| Compound | Space group | System | Functional | Bulk modulus [GPa] |
|---|---|---|---|---|
| ZrTi3Bi2P2 | No. 156 | - | PBEsol | 115 |
| Ba2IrO4 | I4/mmm | on the lattice of Sr2IrO4 | HSE06 | 216 |